Simulation summary

[optB86b-vdW] Nb3WMo6 (Amm2) (remark: doubtful: it includes the strain energy of another functional's geometry): alloy formation enthalpy from the I4/mmm parent compounds W2Mo3 and Nb2Mo3 = -13.29 meV per atom